DFT results

Compound  Symmetry  Case  Method  Remark  Result
B2 RuSc  -  +3% uniaxial strain along [110]  SevenNet-l3i5 (machine-learned potential)  -  energy relative to the unstrained cell 4.346 meV/atom; uniaxial stress, positive in tension 2.732 GPa
RbGaO2 (rubidium gallium oxide)  Fd-3m  +2% biaxial strain in the (001) plane, other dimensions held  DFT-LDA  -  energy relative to the unstrained cell 8.131 meV/atom; mean in-plane stress, positive in tension 3.502 GPa
FePtNi2 intermetallic  P2/m  +1.5% biaxial strain in the (010) plane  EAM (force field)  -  energy relative to the unstrained cell 1.902 meV/atom; mean in-plane stress, positive in tension 1.619 GPa
LaNdH6 (lanthanum neodymium hydride)  R-3m  +1.5% biaxial strain in the (0001) plane  PET-OMat-S (machine-learned potential)  -  energy relative to the unstrained cell 2.913 meV/atom; mean in-plane stress, positive in tension 2.909 GPa
HgMg3S2Se2  P3m1  -3% biaxial strain in the (11-20) plane, other dimensions held  DFT (PBEsol)  -  energy relative to the unstrained cell 17.55 meV/atom; mean in-plane stress, positive in tension -3.892 GPa
MoPt2-type Pt2V  -  +2.4% biaxial strain in the (100) plane, other dimensions held  PET-OMat-S (machine-learned potential)  -  energy relative to the unstrained cell 26.93 meV/atom; mean in-plane stress, positive in tension 11.60 GPa
titanium monosilicide  Cmmm  -1.6% uniaxial strain along [001]  DFT-LDA  doubtful  energy relative to the unstrained cell 2.121 meV/atom
AsGaInSb  Pmm2  +2.4% uniaxial strain along [100], other dimensions held  DFT-LDA  -  energy relative to the unstrained cell 4.778 meV/atom; uniaxial stress, positive in tension 2.199 GPa
MgZnO2  R-3m  +3% uniaxial strain along [11-20]  r2SCAN meta-GGA  -  energy relative to the unstrained cell 6.496 meV/atom; uniaxial stress, positive in tension 7.098 GPa
Al3As2Sb  P3m1  -1.5% uniaxial strain along [1-100]  DFT (PBEsol)  -  energy relative to the unstrained cell 1.671 meV/atom; uniaxial stress, positive in tension -1.400 GPa
Ge2Sc2Te5  P-3m1  -2.25% biaxial strain in the (0001) plane  rev-vdW-DF2  -  energy relative to the unstrained cell 8.161 meV/atom; mean in-plane stress, positive in tension -2.051 GPa
Sb2Te3  R-3m  +1% biaxial strain in the (0001) plane, other dimensions held  PET-MAD-S 1.6+D3(BJ) (machine-learned potential)  -  energy relative to the unstrained cell 1.568 meV/atom; mean in-plane stress, positive in tension 0.746 GPa